{"compound": "SrCu2B2O6", "space_group": "I4/mcm", "system": "point defect Al(B), substitution level 1/8", "method": "N12", "remark": "not the ground state", "total spin moment ms of the cell [μ_B]": 3.998, "maximum spin magnetic moment on a single atom [μ_B]": 0.504}
{"compound": "Hf6ReW2Pt3", "space_group": "Cmmm", "method": "HSE06", "ΔHf [eV atom⁻¹]": -0.67}